Simulation summary

With r²SCAN, we obtain for MgHg$_{2}$SeTe$_{2}$ in P3m1, No. 156 (remark: without LO-TO splitting) a maximum zone-center phonon frequency (no LO-TO splitting) of 256 cm-1.
Calculations on CoPtF6 in R-3 (-0.8% biaxial strain in the (10-10) plane) with HSE yield a highest spin magnetic moment among all atomic sites of 2.739 μB, a total energy per atom referenced to zero strain of 0.406 meV/atom and a mean in-plane stress σ$_{∥}$ (positive = tensile) of -0.623 GPa.
With PET-OMat-S (machine-learned potential), we obtain for CsIrSe2 in R3m a mean atomic volume of 26.2 Å³ per atom.
Calculations on Cs$_{2}$Sn$_{2}$Br$_{5}$I in Amm2, No. 38 with EV93 yield a hole conductivity effective mass (directional harmonic mean) of 0.133 m0.
Calculations on TiTaN2 in Pmmn (on the lattice of TiMoN2) with HSE yield a density of states within about 0.2 eV of the Fermi energy of 0.267 states/eV per atom.
With r²SCAN, we obtain for La$_{6}$As$_{2}$SbBi$_{2}$P in C2/m, No. 12 a formation energy per atom of -1.58 eV per atom.
Calculations on MgRuSi$_{2}$O$_{6}$ in C2/m, No. 12 with MVS (remark: doubtful) yield an average electron effective mass of 2.67 m0.
With r²SCAN, we obtain for rutile-type iridium dioxide ([100] axis strained uniaxially by -2%) a c lattice constant of 3.166 angstrom, a mass per unit volume of 11.74 g/cm³, a mean nearest-neighbor separation of 1.956 angstrom, a shortest O–neighbor distance in the first coordination shell of 1.956 angstrom, a d$_{max}$ from O to its first coordination shell of 1.993 angstrom and an average strain perpendicular to the loading direction of 0.843 %. Measurements on unstrained IrO2 (P42/mnm) find a density of 11.7 g/cm³. Measurements on unstrained IrO2 (rutile, P42/mnm) find a = 4.49, c = 3.14 Å.
With r2SCAN+SOC, we obtain for the niobium tantalum boride NbTaB$_{2}$ in Pmc2$_{1}$, No. 26 a formation energy per atom of -0.87 eV per atom.
Calculations on the Ta-Mo compound TaMo$_{5}$ in P2/m, No. 10 (+2% axial strain along [100] at fixed cross-section) with HSE yield a density of states within about 0.2 eV of the Fermi energy of 0.395 states/eV per atom, a total energy per atom referenced to zero strain of 8.288 meV/atom and a uniaxial stress (tension positive) of 8.402 GPa.
Calculations on the Ca-Pd-Pt compound Ca$_{2}$PdPt$_{3}$ in R$\bar{3}$m, No. 166 with LDA yield a density of states within about 0.4 eV of the Fermi energy of 0.570 states/eV per atom.
Calculations on rock-salt tin monoselenide (-4.5% axial strain along [111] at fixed cross-section) with PET-OMat-S (machine-learned potential) (remark: without LO-TO splitting) yield a maximum zone-center phonon frequency (no LO-TO splitting) of 54 cm-1.
With r2SCAN+rVV10, we obtain for the Pt-Ni compound PtNi$_{2}$ in Cmcm, No. 63 a density of states within about 0.2 eV of the Fermi energy of 1.100 states/eV per atom, a spin polarization ratio near the Fermi energy of -76.63 % and a highest spin magnetic moment among all atomic sites of 0.881 μB.
With r²SCAN, we obtain for the bismuth aluminum oxide BiAlO$_{3}$ in Amm2, No. 38 a calculated band gap of 2.95 eV.
Calculations on the Sc-Ga-Al compound Sc$_{2}$GaAl in Fm$\bar{3}$m, No. 225 with HSE yield a bulk modulus K of 77 GPa.
Calculations on Ga7P5As2 in R3m with GGA-PBEsol yield an isotropic aggregate V$_{S}$ of 3.327 km/s and a Debye temperature derived from elastic moduli of 399.4 K.